r2SCAN+D3(BJ) run on Sn3Nb2S6Se4 [#8], ultrathin sheet, 1 layer finished: electron affinity χ = 5.5 eV
HSE run on Cd2Zn3Se5 [R3m], (11-20) surface, 4.1 Å film finished: electron affinity χ = 3.3 eV
r²SCAN run on (010)-oriented Hg3SeTe2 surface [#44], 13.6 Å film finished: electron affinity χ = 4.7 eV
rVV10 run on ZrHfS3Se [#12], ultrathin sheet, 3 layers finished: electron affinity χ = 5.4 eV
optB86b-vdW run on CaMgGe [Pnma], (100) surface, 14.8 Å film finished: electron affinity χ = 2.3 eV
HSE06+D3(BJ) run on HfSSe [#11], ultrathin sheet, 1 layer finished: electron affinity χ = 4.8 eV
GGA-PBEsol run on Mg2Zn3S2Te3 [R3m], (11-20) surface, 6.3 Å film finished: electron affinity χ = 3.6 eV
r²SCAN run on Ti2ZrHfS8, ultrathin sheet finished: electron affinity χ = 5.7 eV
rev-vdW-DF2 run on NbPo2H [#160], ultrathin sheet, 1 layer finished: electron affinity χ = 3.4 eV
HSE run on Li2CeN2 [P-3m1], (10-11) surface, 8.0 Å film finished: electron affinity χ = 1.2 eV
GGA-PBEsol run on magnesium germanium nitride (MgGeN2) [#14], (001) surface, 8.3 Å film finished: electron affinity χ = 3.9 eV
GGA-PBEsol run on Ag2CdSiSeTe3 [Cm], (010) surface, 4.4 Å film finished: electron affinity χ = 3.6 eV
HSE06+D3 run on MoWZrS6 [#8], ultrathin sheet, 1 layer finished: electron affinity χ = 5.7 eV
HSE run on (010)-oriented NiLaO3 surface [#15], 5.4 Å film (remark: doubtful) finished: electron affinity χ = 5.5 eV
HSE run on (110)-oriented RuTlCs2F6 surface [#225], 9.8 Å film finished: electron affinity χ = 3.1 eV
optB88-vdW run on (100)-oriented CdKAs surface [#129], 9.0 Å film finished: electron affinity χ = 2.8 eV
HISS run on Cr2Ag2SbS6 [C2/m], (010) surface, 16.1 Å film finished: electron affinity χ = 4.4 eV
HSEsol run on LiGaPb2O6 [P-31m], (10-10) surface, 4.7 Å film finished: electron affinity χ = 5.6 eV
HSE06+D3 run on GaSe2 [#2], ultrathin sheet, 4 layers finished: electron affinity χ = 3.8 eV
r²SCAN run on calcium peroxide (CaO2) [#71], (001) surface, 13.7 Å film finished: electron affinity χ = 1.7 eV
GGA-PBEsol run on (100)-oriented InZnNO surface [#29], 14.7 Å film finished: electron affinity χ = 5.1 eV
r2SCAN+D3(BJ)-ATM run on strontium orthogermanate (Sr2GeO4) [#70], (010) surface, 10.4 Å film finished: electron affinity χ = 2.1 eV
SOGGA run on (11-20)-oriented CdK2Cs2P2 surface [#166], 14.4 Å film finished: electron affinity χ = 2.1 eV
GGA-PBEsol run on RbScGeBr6 [P312], (11-20) surface, 7.0 Å film finished: electron affinity χ = 3.7 eV
MS1 run on (100)-oriented Hg2CdS3 surface [#36], 18.6 Å film finished: electron affinity χ = 4.2 eV
r2SCAN+rVV10 run on YAgOSe [R-3m], (11-20) surface, 5.9 Å film (remark: doubtful: the cells may differ in a second way, such as a distortion that only some of them made, so their differences needn't come from the stated change) finished: electron affinity χ = 3.2 eV
r²SCAN run on GaIn7Se5S3, ultrathin sheet (remark: doubtful) finished: electron affinity χ = 4.2 eV
HLE17 run on HfSn2PtSe8 [Cm], sheet, 1 layer finished: electron affinity χ = 6.2 eV
r2SCAN+rVV10 run on thallium(I) fluoride (TlF) [#57], ultrathin sheet, 1 layer finished: electron affinity χ = 2.1 eV
TASK run on (110)-oriented SnIn2Se surface [#122], 4.5 Å film finished: electron affinity χ = 3.0 eV
r²SCAN run on (100)-oriented Fr2AsOF5 surface [#107], 9.5 Å film (remark: doubtful: the cell isn't fully relaxed) finished: electron affinity χ = 2.2 eV
PBEsol+D3(BJ) run on (11-20)-oriented SrSbAsO6 surface [#149], 5.1 Å film finished: electron affinity χ = 3.5 eV